Calculated properties

## ZnMn2SnO6 (zinc manganese tin oxide) (R3)
r2SCAN+U and HSE06 results
remark: signs depend on the cell's orientation
piezoelectric matrix element e11 (stress-charge form): 0.44 C/m2
piezoelectric matrix element e14 (stress-charge form): -0.17 C/m2
piezoelectric matrix element e15 (stress-charge form): 0.06 C/m2
piezoelectric matrix element e22 (stress-charge form): -0.14 C/m2
piezoelectric matrix element e31 (stress-charge form): -0.07 C/m2
piezoelectric matrix element e33 (stress-charge form): 0.11 C/m2

## SrRuTaO6 (P312)
r2SCAN and HSE06 results
remark: signs depend on the cell's orientation
piezoelectric matrix element e14 (stress-charge form): 0.06 C/m2
piezoelectric matrix element e22 (stress-charge form): -0.40 C/m2

## Ag2In2SiS6 (Cc)
r²SCAN results
remark: signs depend on the cell's orientation
piezoelectric matrix element e11 (stress-charge form): 0.10 C/m2
piezoelectric matrix element e12 (stress-charge form): -0.05 C/m2
piezoelectric matrix element e13 (stress-charge form): -0.13 C/m2
piezoelectric matrix element e15 (stress-charge form): 0.01 C/m2
piezoelectric matrix element e24 (stress-charge form): 0.12 C/m2
piezoelectric matrix element e26 (stress-charge form): -0.12 C/m2

## MnFe2F8 (manganese iron fluoride) (I-42m)
r2SCAN+U and HSE06 results
remark: signs depend on the cell's orientation
piezoelectric matrix element e14 (stress-charge form): -0.40 C/m2
piezoelectric matrix element e36 (stress-charge form): -3.39 C/m2